{"compound": "Sc3.75Al0.25C3", "space_group": "I-43d", "system": "random mixed crystal", "method": "r2SCAN", "E_f [eV per atom]": -0.60}
{"compound": "NbTeSe", "space_group": "P3m1", "method": "r2SCAN+rVV10", "E_f [eV per atom]": -0.73}
{"compound": "HgxMg1−xS (x = 0.109)", "space_group": "F-43m", "system": "random mixed crystal", "method": "r2SCAN+rVV10", "E_f [eV per atom]": -1.48}
{"compound": "Hf0.75Ti2.25Ni20B6", "space_group": "Fm-3m", "system": "random mixed crystal", "method": "r2SCAN", "E_f [eV per atom]": -0.43}
{"compound": "PbSe1−xSx (x = 0.244)", "space_group": "Fm-3m", "system": "random mixed crystal", "method": "r2SCAN+rVV10", "E_f [eV per atom]": -0.67}
{"compound": "HgxMg1−xS (x = 0.491)", "space_group": "F-43m", "system": "random mixed crystal", "method": "r2SCAN+rVV10", "E_f [eV per atom]": -0.93}
{"compound": "La3YO6", "space_group": "Ia-3", "method": "r2SCAN", "E_f [eV per atom]": -3.71}
{"compound": "CaInI2Br", "space_group": "P2_1/m", "method": "r2SCAN+rVV10", "E_f [eV per atom]": -1.39}
{"compound": "SrPdF4", "space_group": "I4/mcm", "method": "r2SCAN", "E_f [eV per atom]": -2.84}
{"compound": "Ba3BiIr2O9", "space_group": "C2/c", "method": "r2SCAN", "E_f [eV per atom]": -1.89}
{"compound": "monoclinic HfO2", "space_group": "P2_1/c", "method": "r2SCAN", "E_f [eV per atom]": -3.80, "expt.": "formation enthalpy -1144.7 kJ/mol (monoclinic, 298 K)"}
{"compound": "zinc-blende InAs", "method": "r2SCAN+rVV10", "E_f [eV per atom]": -0.36, "expt.": "formation enthalpy -58.6 kJ/mol (298 K)"}
{"compound": "CaCrNiAs2", "space_group": "I-4m2", "method": "r2SCAN", "E_f [eV per atom]": -0.68}
{"compound": "CaVxZr1−xO3 (x = 0.5)", "space_group": "Pnma", "system": "random mixed crystal", "method": "r2SCAN+U", "E_f [eV per atom]": -3.29}
{"compound": "HfxZr1−xSiO4 (x = 0.75)", "space_group": "I4_1/amd", "system": "random mixed crystal", "method": "r2SCAN", "E_f [eV per atom]": -3.44}
{"compound": "TixHf1−xSi2 (x = 0.5)", "space_group": "Cmcm", "system": "random mixed crystal", "method": "r2SCAN", "E_f [eV per atom]": -0.54}